DFT results

According to LDA, rhombohedral IrCo2AgAl4 [R-3m] has a density of electronic states g(E) within roughly 0.2 eV on either side of the Fermi level of 0.623 states/eV per atom.
At the Tersoff (force field) level, SiGe7 [P-4m2] shows a cell volume per atom of 22 Å3/atom.
At the BEEF-vdW level, triclinic Ag2CuPO4 [P1] shows a hole conductivity effective mass (directional harmonic mean) of 2.695 mₑ.
According to PBEsol+DMFT, FeAl [Pm-3m] has a largest paramagnetic-state d-shell local moment at long times of 0.586 Bohr magnetons, a max. d-shell μ_inst of 1.730 Bohr magnetons and a quasiparticle mass enhancement factor m*/mb of 1.724.
At the TM level, tetragonal CaPb4S5 [I4/m] shows an absorption edge at α = 10 μm⁻¹ of 1.918 eV, an optical reflectivity at a wavelength of 589 nm of 39.53 %, a n at 589 nm of 4.265, an optical constant k at λ = 589 nm of 0.704, a n at 193 nm of 1.200 and an optical constant k at λ = 193 nm of 2.049.
At the PBE0-1/3 level, orthorhombic Cd2PtO4 [Cmmm] (same cell size and shape as Ca2PtO4) (remark: doubtful) shows a calculated band gap of 3.5 eV.
At the SOGGA level, tetragonal Ca2MgZnN [P4/mmm] shows an elastic tensor component C33 of 116.8 GPa, an elastic tensor component C44 of 42.46 GPa, a polycrystalline Poisson's ratio ν (Hill average) of 0.223, a longitudinal sound speed in the polycrystalline material of 5.978 km/s, a transverse acoustic velocity vT in polycrystalline form of 3.572 km/s and a ΘD (elastic) of 433.9 K.
According to sX-LDA, rhombohedral K5CuAs2 [R-3m] has a calculated band gap of 0.8 eV.
According to HISS, orthorhombic Ca3PbH2 [Cmcm] has a ΘD (elastic) of 302.7 K.
At the r2SCAN level, Ti3C2Si [P63/mmc] (+3% biaxial strain in the (10-10) plane) shows a density of electronic states g(E) within roughly 0.4 eV on either side of the Fermi level of 0.322 states/eV per atom, a strain energy of 27.35 meV/atom and an avg. in-plane stress (+ = tension) of 11.46 GPa.
At the PBEsol level, Zr3Co4Si4 [Immm] shows a density of electronic states g(E) within roughly 0.4 eV on either side of the Fermi level of 0.699 states/eV per atom.
According to PBEsol, orthorhombic Ta6Co5Cu [Immm] has a volumetric mass density of 14.07 g/cm³, an average distance from each atom to its closest neighbor of 2.632 Å, a cell length a of 4.313 Å, a unit-cell edge length b of 6.095 Å, a lattice parameter c of 12.96 Å and a mean radius of the first coordination shell around the tantalum site of 2.724 Å.